[r²SCAN] Cu2RhAl3 (Cmmm): formation energy = -0.56 eV/atom
[PBEsol] AlGa6AsSb6 (#44), +1% uniaxial strain along [100]: lowest optical phonon at the zone centre (negative if imaginary) = 38.42 cm⁻¹
[r²SCAN] Co-Rh compound CoRh (#38) (remark: doubtful): formation energy = 0.01 eV/atom
[HSE06] In2PN (#156) (remark: doubtful: it includes the strain energy of another functional's geometry): formation energy = 0.03 eV/atom